SnSi3C2Ge2 (Fmm2), (110) surface plane, 7.4 Å film by HSE (remark: doubtful: it includes the strain energy of another functional's geometry) -> γ_surf 1.00 J m⁻²